Simulation summary

HSE06 hybrid DFT gives the Hf vacancy in HfO$_2$ (hafnia) (Pca2$_1$, #29) (total magnetic moment 0 μB for q = 0 and 1 μB for q = -1) (remark: the same atoms are lower as another defect; a lower electronic state was found; such energies were too low in their lab check) a vertical luminescence energy for conduction-band electron capture, initial defect charge 0 of 0.31 eV and a vertical photoionisation energy for hole release from charge state 0 of 5.77 eV.